Computed values

compound & space group & system & theory & remark & result \\
\hline
HfZrO$_{4}$ (HZO) & Pc, No. 7 & N$_{O}$ defect, 2Hf+2Zr-coordinated O site (mean 2.19 Å), net spin polarization 1 μB in the 0 charge state and 0 μB in the -1 charge state, 0 state taken in its metastable configuration & DD-r²SCAN & one charge is never the lowest (negative U) & transition level above valence band (0/-1) 1.96 eV; transition level below conduction band (0/-1) 4.37 eV \\
SiH(NMe2)3 adsorbed on bare monoclinic HfO2(001) & - & coverage 0.95 per nm², intact & r²SCAN+rVV10 & the surface is metastable, as it has a lower form; at best metastable, as a reacted form is lower in r2SCAN+rVV10; a bond of the surface opens & deformation energy of the surface 1.98 eV; deformation energy of the adsorbate 4.14 eV; interaction energy of the deformed adsorbate and surface -8.66 eV; nonlocal dispersion term of the adsorption energy -0.86 eV \\
YBr(H$_{2}$O)$_{7}$²⁺ (aq) & - & square-antiprismatic geometry, singlet state & B3LYP-D4/C-PCM with 12 explicit outer waters & a species may have a lower form & mean bond length from Y to Br 3.137 Å; mean bond length from Y to water 2.401 Å; number of hydrogen bonds donated to the outer waters 14; number of hydrogen bonds accepted from the outer waters 5 \\
elementary step SiH$_{2}$Cl$_{2}$* → SiHCl$_{2}$* + H* on the Co/Si-terminated CoSi(100) surface precovered by 1.3 iPr-amd nm⁻² & - & 1.56 nm² cell, iPr-amd: N,N'-diisopropylacetamidinate & r²SCAN+rVV10//rev-vdW-DF2 & the same calculation in rev-vdW-DF2 missed its lab check on clean surfaces' barriers; the slab's lower magnetic state isn't used; the clean surface's value is doubtful; the clean surface's cell may differ in width & energy of the transition state less that on the clean surface, both relative to the gas -0.20 eV \\